| Crystal | Space group | Method | Result | measured |
|---|---|---|---|---|
| 2H-YCuO₂ | P6₃/mmc | r²SCAN | calculated lowest direct bandgap 3.01 eV | - |
| monoclinic Ba₂Ti₃O₈ | C2/m | HSE06 | calculated lowest direct bandgap 4.37 eV; calculated E_gap with SO coupling 4.32 eV | - |
| monoclinic Cu₂ZnIn₂S₅ | Cm | HSE06 | calculated lowest direct bandgap 1.20 eV | - |
| tetragonal Ag₂CuSbSe₄ | I4̄ | HSE06 | calculated lowest direct bandgap 0.29 eV | - |
| monoclinic ordered Sb₂Te₂.₅Se₀.₅ | Cm | HSE06 | calculated lowest direct bandgap 0.38 eV | - |
| rhombohedral InSnBr₃ | R3c | HSE06 | calculated lowest direct bandgap 3.42 eV | - |
| tetragonal SrZnAsF | P4/nmm | HSE06 | calculated lowest direct bandgap 1.49 eV | - |
| chalcopyrite CuGaS₂ | - | HSE06 | calculated lowest direct bandgap 2.20 eV | band gap = 2.43 eV (chalcopyrite, 300 K) |
| orthorhombic NaGaCl₄ | P2₁2₁2₁ | HSE06 | calculated lowest direct bandgap 5.89 eV | - |
| trigonal InAsSe | P3m1 | HSE06 | calculated lowest direct bandgap 0.16 eV; calculated E_gap with SO coupling 0.14 eV | - |
| orthorhombic Bi₂Se₂S | Pnma | HSE06 | calculated lowest direct bandgap 1.54 eV; calculated E_gap with SO coupling 1.01 eV | - |
| Mg2Hg2CdSe5 | I-4m2 | HSE06 | calculated lowest direct bandgap 1.30 eV | - |
| orthorhombic Mg₂GaAsN₄ | Pmn2₁ | HSE06 | calculated lowest direct bandgap 3.59 eV; calculated E_gap with SO coupling 3.59 eV; density ρ 4.41 g cm⁻³; formation energy ΔEcp relative to the most competing phases 12 meV/atom | - |
| CuAu-ordered GaAs₀.₅P₀.₅ | - | HSE06 | calculated lowest direct bandgap 2.00 eV | GaAs0.5P0.5 (alloy, F-43m): smallest direct gap = 2.04 eV (polycrystal, 1e+17 carriers per cm³, 300 K, electroreflectance) |
| α-GeTe | R3m | HSE06 | calculated lowest direct bandgap 0.96 eV | - |
| monoclinic Rb₃ReN₃ | P2₁/c | HSE06 | calculated lowest direct bandgap 2.45 eV | - |